DFT results

VO2(M1) (P21/c) by PBE => max. atomic moment 0.81 μB, net magnetization 0.39 T, unsigned degree of spin polarisation at EF 100 %, min(E_non-FM) − EFM 19 meV per magnetic atom
Sr2NiRuO6 (P4/mbm, tetragonal) by r2SCAN => max. atomic moment 1.46 μB, unsigned degree of spin polarisation at EF 82 %
LiNi5CoO8 (P-1) by r2SCAN (remark: the magnetic order is undecided) => max. atomic moment 2.76 μB, net magnetization 0.00 T, unsigned degree of spin polarisation at EF 100 %, min(E_non-FM) − EFM -113 meV per magnetic atom
Th2Mn3Ge2C2 (I4/mmm, tetragonal) by r2SCAN => max. atomic moment 3.68 μB, net magnetization 0.00 T, unsigned degree of spin polarisation at EF 0.0 %, min(E_non-FM) − EFM -200 meV per magnetic atom